Calculated properties

With GGA-PBE, we obtain for a CoNiAl2(110) slab (P4/mmm) (4.1 Å thick) a surface formation energy of 1.9 J/m².